Formula  Symmetry  Functional  Calculated bandgap [eV]
Hf2RuPdP2  Ama2  WC  0.9
LaPb$_2$Ru$_2$Sr  P4mm, no. 99  DFT-r2SCAN  0.0